DFT results

baddeleyite-type TaNO, (001) facet, 10.3-Å-thick slab by GGA-PBEsol -> computed band-gap energy 1.83 eV; vs experiment: bulk TaNO (P21/c): band gap 2.5 eV (approximate value)
wurtzite copper monochloride, (10-10) facet, 13.2-Å-thick slab by vdW-DF -> E_surf 0.13 J/m2
zinc-blende CdTe (F-43m), In substituting for Cd, 1 in 16 by r²SCAN -> unit-cell edge length a 6.585 Å, average distance from the dopant site to its 4 nearest neighbors 2.956 Å, ΔV/V (per-atom volumes) 1.258 %
IrRhAl4 (No. 139), neutral interstitial N (N_i), supercell size: 24 atoms by LDA -> density of states within about 0.4 eV of the Fermi energy 0.308 states/eV per atom
HfZrN2 (P4/mmm), (110) surface, 6.8 Å film by LDA (remark: doubtful: it includes the strain energy of another functional's geometry) -> E_surf 1.92 J/m2
MoReS3Se (No. 156), neutral Mo on the Re site (MoRe), supercell size: 24 atoms by PBE+D3(BJ) (remark: doubtful: the cells may differ in a second way, such as a distortion that only some of them made, so their differences needn't come from the stated change) -> density of states within about 0.4 eV of the Fermi energy 0.222 states/eV per atom
Fe3Ni2 (No. 12) by EAM (force field) -> Voigt–Reuss–Hill shear modulus 50.37 GPa, Young's modulus (Voigt–Reuss–Hill average) 135.6 GPa, VRH Poisson's ratio 0.346, longitudinal wave velocity of the polycrystalline aggregate 5.118 km s⁻¹, aggregate shear-wave velocity VS 2.485 km s⁻¹, elastic-constant Debye temperature TD 367.3 K; vs experiment: Fe0.60Ni0.40 (alloy, Fm-3m): shear modulus 72 GPa (paramagnetic-state modulus)
Sn3SiS8, 2D sheet by GGA-PBEsol -> ionisation energy 6.55 eV
dilead trioxide (Pb2O3) (No. 14), (010) facet, 8.6-Å-thick slab by LDA -> computed band-gap energy 0.90 eV
potassium yttrium tetrafluoride (KYF4) (No. 166), (11-20) facet, 7.9-Å-thick slab by LDA -> E_surf 0.60 J/m2
GaAlNAs (P3m1), (11-20) surface, 5.3 Å film by LDA -> ionisation energy 5.18 eV
MoGeC2 (P3m1) by GGA-PBEsol -> unit-cell edge length a 3.188 Å, c-axis lattice parameter 11.14 Å, density 6.523 g cm⁻³, mean nearest-neighbour distance 1.977 Å, separation of the closest pair of atoms 1.954 Å